DFT results

We ran crystal optics for second-harmonic generation (r2SCAN's bands, shifted to HSE06's gap) on TlBrO3 in R3m (wavelength: 1064) and found that its birefringence at 1064 nm is 0.154 and its shortest phase-matched harmonic is 287 nm.
When potassium thiogallate in I-42d (wavelength: 1064) is calculated with crystal optics for second-harmonic generation (PBE's bands, shifted to HSE06's gap), the birefringence at 1064 nm is 0.052 and the shortest phase-matched harmonic is 656 nm.
When K2AgPS4 in I-4 (wavelength: 1064) is calculated with crystal optics for second-harmonic generation (r2SCAN's bands, shifted to HSE06's gap), the birefringence at 1064 nm is 0.098 and the shortest phase-matched harmonic is 472 nm.
When CsKCdSiS4 in I-4 (wavelength: 1064) is calculated with crystal optics for second-harmonic generation (r2SCAN's bands, shifted to HSE06's gap), the birefringence at 1064 nm is 0.063 and the shortest phase-matched harmonic is 557 nm.
We ran crystal optics for second-harmonic generation (r2SCAN+rVV10's bands, shifted to HSE06's gap) on Mg3Ga2Si3N8 in P-4 (wavelength: 1064) and found that its birefringence at 1064 nm is 0.032 and its shortest phase-matched harmonic is 618 nm.